DFT results

| formula | space group | system | theory | remark | result |
|---|---|---|---|---|---|
| Sn2Au | R-3m, no. 166 | applied [11-20]–[0001] shear of +1.5% | SOGGA | - | lowest optical phonon frequency at Γ (imaginary shown as negative) 102.8 cm^-1 |
| Cd3AlB8 | P6/mmm | - | PET-OMAD-S (machine-learned potential) | - | formation energy per atom 0.37 eV atom⁻¹ |
| TiGeO4 | I-4m2 | - | DD-r2SCANH | - | calculated lowest direct band-gap energy E_dir 4.780 eV |
| Nb2TiZrN4 | Pmm2, no. 25 | - | LAK | doubtful: it includes the strain energy of another functional's geometry | formation energy per atom -1.38 eV atom⁻¹ |